Crystal, Symmetry, Case, Theory, Remark, Enthalpy of formation [eV per atom]
Sr2CaSnO, "P4/mmm, #123", -, MACE-MPA-0+D3(BJ) (machine-learned potential), -, -1.7
Ca3Ga3Si2SbO14, P321, -, HSE, -, -2.6
Hf3Fe2Ni, I4/mmm, I4/mmm order with 67% unlike pairs, DFT-LDA, doubtful: it includes the strain energy of another functional's geometry, -0.4
V2Cr3Ru, "R-3m, #166", -, GGA-PBEsol, -, 0.1
GaNbCN, "P-6m2, #187", -, RPA@r2SCAN, -, -0.1
Cs2NaZnF6, "Fm-3m, #225", -, DFT-LDA, doubtful: it includes the strain energy of another functional's geometry, -2.6
MnAl2Ge, "Cmcm, #63", FM spin arrangement, MS1, doubtful, -0.1
Fe2PbSi, "P4/mmm, #123", -, WC, doubtful: it includes the strain energy of another functional's geometry, 0.2
RuCo2NiAl2, "P3m1, #156", -, GGA-PBEsol, -, -0.3
Sc2IrCo, I41/amd, -, PET-OMat-S (machine-learned potential), -, -0.7
Cd4HfSiO8, P2/m, -, SOGGA11, doubtful: it includes the strain energy of another functional's geometry, -1.5
Cs2N3Cl, "P4/mbm, #127", -, PBEsol+D3(BJ), -, -1.1